amorphous ZrO2 on amorphous SiO2, Si atom (bonded to 4 O at 1.57 to 1.73 Å; 2.2 Å from the defect's centre; 1.5 Å into the amorphous SiO2 from the interface) at an O vacancy (charge +2; 3.1 Å into the amorphous SiO2 from the interface) in a stack / PBEsol ΔSCF on HSE06 geometries (remark: atoms' shifts narrowly missed their lab check; one small model of the interface; the frozen core made Si's shifts 12% too large in test molecules; not converged with the cell's size) / core-level Si 2p binding-energy shift (relative to the same atom without the defect): 0.24 eV / initial-state part of the Si 2p shift (relative to the same atom without the defect): 0.26 eV